First-principles data

NiV2Se4, film with its surfaces parallel to the (010) planes, thickness ≈ 8 Å, S substituted for the outermost Se; DFT-PBEsol; nearest-neighbor distance averaged over all atoms 2.303 angstrom; distance between the outermost atomic planes 7.146 angstrom; separation between a replacement atom and the closest atom in the rest of the thin film 2.210 angstrom
HfRh4Zn2Al in P4/mmm; DFT-PBEsol; density of states within about 0.4 eV of the Fermi energy 0.249 states/eV per atom
trigonal Zr9Mo3PdRh5 in P-31m, closely spaced impurity pair; HSE03 (remark: doubtful: it includes the strain energy of another functional's geometry); pair interaction energy (negative = attractive) -0.009 eV
trigonal BaLaAl2Ge2(11-20) surface in P-3m1, 6.4 Å thick layer; r2SCAN+SOC; density of states within about 0.2 eV of the Fermi energy 0.572 states/eV per atom